When Mn on Si's site in Si2N2O (space group Cmc21) (charge -2, spin 5/2, about C1 symmetry, nucleus: Si with 1 O at 1.56 Å and 3 N at 1.75 Å, 3.13 Å from the atom with the most spin) is calculated with PBEsol on HSE06 geometries (remark: the isotropic part lacks core polarization), the isotropic ²⁹Si hyperfine coupling a is -6.54 MHz and the axial ²⁹Si hyperfine coupling b (A∥ = a + 2b) is -0.49 MHz.